Computed values

With PET-OMat-S (machine-learned potential), we obtain for ordered GaP0.5As0.5 (R3m, #160) a volume of 22.3 Å3/atom. With PBE, we obtain for WTiO5 (Pmn21, #31) ((010)-plane biaxial strain: +1%, cell clamped out of plane) a strain-induced change in total energy of 3.334 meV/atom and an average in-plane stress (σxx + σyy)/2 (tensile > 0) of 3.867 GPa. With RPBE, we obtain for Ni5CuFe2 (Pmmm, #47) (biaxially strained by -0.5% in the (001) plane) a DOS within ~0.2 eV of EF of 0.720 states/eV per atom, a DOS spin polarization near EF of -51.45 % and a maximum site-projected spin moment of 2.944 μB. Calculations on ordered In0.5Al0.5P (P3m1, #156) (biaxially strained by +1% in the (11-20) plane) with GFN1-xTB (tight binding) yield a volume of 24.1 Å3/atom. With MACE-MPA-0 (machine-learned potential), we obtain for ordered Ba0.5Sr0.5Hf0.5Zr0.5O3 (P42/m, #84) an E_form of -3.45 eV/atom. With PBEsol, we obtain for LuY2LaO6 (Pm, #6) (+4.5% shear deformation between [001] and [010]) a mean nearest-neighbour distance of 2.246 Å, a shortest La–neighbor distance in the first coordination shell of 2.295 Å and a longest La–neighbour distance in the first coordination sphere of 2.748 Å. Calculations on TiSiTe2 (Pmm2) with LDA (remark: doubtful) yield an average band velocity magnitude at EF of 2.180 10⁵ m/s. Calculations on CuPt-ordered InP0.5As0.5 (biaxially strained by +3% in the (0001) plane) with PBE yield a lattice strain Δd/d0 of the (0001) planes of -1.615 %. With LDA, we obtain for ZnCdMgO3 (Cm, #8) (biaxially strained by +1% in the (001) plane) an effective mass of electrons of 0.16 m0. With PBE, we obtain for YBaSiH (P-6m2, #187) an E_form of -0.46 eV/atom. Calculations on Co4MoTi (F-43m, #216) with MACE-MPA-0 (machine-learned potential) yield a K0 of 175 GPa. With RPBE, we obtain for a nanosheet of TiZrSeS3O2 (strained +4% along both in-plane axes) (remark: doubtful) an ionization potential (IP) of 5.66 eV.